DFT results

Crystal, Space group, Case, Theory, Remark, Result
monoclinic ordered CdHf0.5Zr0.5N2, "P2/m, No. 10", -, PBEsol, -, calculated smallest direct gap 2.111 eV
orthorhombic CS2, "Cmce, No. 64", -, evGW@r²SCAN, -, calculated smallest direct gap 6.955 eV
rhombohedral indium carbide (In13C2), "R-3m, No. 166", -, r2SCAN, -, mean atomic volume 28.4 Å³ per atom
trigonal ordered Al0.5In0.5CrO4, "P-3m1, No. 164", constrained to the ScInCr2O8 lattice, PBEsol, -, second-order elastic constant C33 21.24 GPa; second-order elastic constant C44 7.39 GPa; ν_VRH 0.233
TaFe2, Fd-3m, -, r2SCAN, -, mean atomic volume 13.4 Å³ per atom
triclinic Be2ZnCd2SSe4, "P1, No. 1", "Cm ordering, 42% unlike pairs", HSE06, -, lattice parameter a 3.921 Å; unit-cell edge length b 5.558 Å; c-axis length 10.60 Å; calculated density 4.977 g cm⁻³; average nearest-neighbor distance 2.310 Å
L10 FePt, -, -, PBEsol, -, orbital moment of the most magnetic element 0.062 μ_B
cubic ordered Co2FeSn0.25Si0.75, "Pm-3m, No. 221", -, r²SCAN-L, -, total magnetic moment per atom 1.43 Bohr magnetons per atom
monoclinic Ag2HgSiSe3Te, "Cm, No. 8", -, vdW-DF3-opt1, -, mean density of states in a window of roughly ±0.2 eV centred on E_F 0.068 states/eV per atom
trigonal titanium tantalum thallium carbide (Ti3TaTl2C2), "P3m1, No. 156", -, r2SCAN, -, bulk modulus B 141 GPa
tetragonal Ag-Cu-In compound Ag12CuIn3, "P4/mmm, No. 123", "+2.4% strain along the [110] axis, no transverse cell relaxation", PBEsol, -, mean density of states in a window of roughly ±0.4 eV centred on E_F 0.296 states/eV per atom; σ_uniaxial (tensile > 0) 3.671 GPa
monoclinic lutetium bromide (Lu2Br5), "P21/m, No. 11", -, rev-vdW-DF2, "doubtful: the average over energy may be far from the value at the Fermi level itself, and can even change the other way", mean density of states in a window of roughly ±0.4 eV centred on E_F 0.365 states/eV per atom